GeSH2 [Cm] / HSE / theoretical band gap Eg: 3.08 eV
ZnRh₂Ta [#47] / r²SCAN+SOC / electronic DOS in a window of about ±0.2 eV centered on the Fermi energy: 0.512 states/eV per atom / average Fermi velocity: 4.523 10⁵ m/s
Sr₂SeH₂ [#139] / GGA-PBEsol / minimum optical phonon frequency ω_min at the Γ point (imaginary modes negative): 99.45 cm-1 / ε∞ (isotropic average): 5.237 / long-wavelength refractive index n∞ averaged over polarisation directions: 2.288 / signed birefringence (nε − nω): 0.019
CdI2-type germanium(IV) sulfide / RPA@r²SCAN / relative energy vs. the I-42d polymorph: 125.6 meV atom⁻¹
MAX-phase niobium gallium carbide, +1.5% equibiaxial strain in (0001), other strain components zero / GGA-PBEsol / minimum optical phonon frequency ω_min at the Γ point (imaginary modes negative): 79.84 cm-1
NiCo₃Ta₂ [#166] / GGA-PBEsol / electronic DOS in a window of about ±0.4 eV centered on the Fermi energy: 1.343 states/eV per atom / VRH shear modulus G: 135.9 GPa / Young's modulus (Voigt–Reuss–Hill average): 349.1 GPa / maximum phonon frequency at Γ (simulation cell): 391.8 cm-1 / Poisson's ratio (Hill): 0.284 / polycrystalline P-wave velocity: 5.784 km s⁻¹
Al₇PAs₄Sb₂ [#160] / GGA-PBEsol / minimum optical phonon frequency ω_min at the Γ point (imaginary modes negative): 33.72 cm-1
Mg6HgO7 [Immm] / PET-OMAD-S (machine-learned potential) / cell volume per atom: 10.2 A^3/atom
LaScSe2 [R3m] / WC / electronic DOS in a window of about ±0.2 eV centered on the Fermi energy: 0.449 states/eV per atom / average Fermi velocity: 3.048 10⁵ m/s
InOF [P21/c] / rev-vdW-DF2 / theoretical minimum vertical band gap: 0.859 eV
SrCaAlNbO6 [F-43m] / r²SCAN / cell volume per atom: 11.5 A^3/atom
rutile-type ruthenium oxide, [100], [001] shear strain component = +3.38% / r²SCAN / electron-phonon coupling constant λ: 0.616 / electron MFP at 300 K: 5.283 nm
ZnSc₂Sb [#38] / rSCAN / electronic DOS in a window of about ±0.2 eV centered on the Fermi energy: 0.696 states/eV per atom / average Fermi velocity: 3.353 10⁵ m/s
Zn₂Cd₄SeS₃Te₂ [#5] / Stillinger-Weber (force field) (remark: without LO-TO splitting) / highest phonon wavenumber at q = 0 (without LO–TO splitting): 411 cm-1
SnGa₂Sr₃Ge [#44] / LDA (remark: doubtful: it includes the strain energy of another functional's geometry) / heat of formation: -0.63 eV/atom
NbRb₂CsSe₃Te [#8] / MS0 / cell volume per atom: 40.9 A^3/atom
BiNiHf [#216], +3% equibiaxial strain in (110) / LDA / theoretical band gap Eg: 0.00 eV
TaNb₂ [#12], uniaxially strained by +1.5% along [100], zero transverse strain / r²SCAN / electronic DOS in a window of about ±0.2 eV centered on the Fermi energy: 1.419 states/eV per atom / average Fermi velocity: 4.730 10⁵ m/s
LaRu2Sb2 [I4/mmm] / WC+SOC / theoretical band gap Eg: 0.00 eV
ZnAuCuGeSe₄ [#82] / GGA-PBEsol / heat of formation: -0.25 eV/atom
A15 SnTa₃, -3.6% equibiaxial strain in (001) / HSE / electronic DOS in a window of about ±0.2 eV centered on the Fermi energy: 0.709 states/eV per atom / strain energy per atom: 63.95 meV atom⁻¹ / average in-plane normal stress (+ tensile, − compressive): -15.28 GPa
NiRbSbF₆ [#143] / GGA-PBEsol (remark: doubtful) / electron effective mass: 6.01 m_0
Be₄KAs₃ [#123] / r²SCAN / electron effective mass: 0.40 m_0
RhBiI₆ [#5], -0.75% [100] uniaxial strain / optB88-vdW / theoretical band gap Eg: 1.02 eV